Calculated properties

Calculations on Co₂P₂O₇ (010) (space group P2₁/c) (9.7 Å slab) with r2SCAN+rVV10 (remark: not the ground state) yield an IP of 6.28 eV.
With PBE0@PBE, we obtain for a 2D sheet of Bi₂Sb₂STe₅ (space group Cm) (2-layer) an IP of 5.42 eV.